Simulation summary

According to r2SCAN+rVV10, the reaction O-H* + Ru(tmm)(CO)3 → O-Ru(CO)3(tmm·H)* (Ru(tmm)(CO)3 = tricarbonyl(trimethylenemethane)ruthenium) on amorphous HfO$_2$ with 6.7×10¹⁴ OH/cm² (1.19 nm² surface unit cell) (remark: one patch of a glass that a learned potential made) has a length of the new H-C bond in the product of 1.09 Å and a length of the new Ru-O bond in the product of 2.10 Å.

At the r2SCAN+rVV10 level, the reaction O-H* + Ru(chd)(CO)3 → O-Ru(CO)3(chd·H)* (Ru(chd)(CO)3 = tricarbonyl(1,3-cyclohexadiene)ruthenium) on amorphous TiO$_2$ with 4.1×10¹⁴ OH/cm² (1.46 nm² surface unit cell) (remark: one patch of a glass that a learned potential made) shows a length of the new H-C bond in the product of 1.09 Å and a length of the new Ru-O bond in the product of 2.09 Å.